Calculated properties

## amorphous InGaZnO4, Ga atom (bonded to 4 O; 2.84 Å from the defect) at interstitial H (charge +1; as a hydroxyl; nearest metals Ga at 2.5 Å, In at 2.6 Å, In at 2.8 Å, Zn at 2.8 Å and Ga at 2.8 Å)
LAK on r²SCAN geometries results
remark: such values missed their lab check; a learned potential made the glass; the sign means little, as η is near 1
gallium-71 quadrupolar coupling C_Q: 19.0 MHz

## Ga₂O₃ in the amorphous state, Ga atom (bonded to 4 O at 1.82 to 1.92 Å), quenched structure 4, no defects
HSE06 on r²SCAN geometries results
remark: such values missed their lab check; a learned potential made the glass; the sign means little, as η is near 1
gallium-71 quadrupolar coupling C_Q: -20.9 MHz